DFT results

monoclinic ZrO2, point defect Mn_{Zr}, charge -1, spin 2, about C1 symmetry, nucleus: Zr with 7 O at 2.06 to 2.31 Å, 3.3 Å from the atom with the most spin | HSE06 (remark: not checked against measurements) | ⁹¹Zr quadrupole coupling constant C_Q: -27.7 MHz | nuclear quadrupole coupling asymmetry η: 0.10